When ZrTi2S3Se3 (#8) is calculated with r2SCAN+D3(BJ), the E_f is -1.51 eV atom⁻¹. When Cs4Au2PBi (#38) is calculated with r2SCAN+rVV10, the E_f is -0.56 eV atom⁻¹.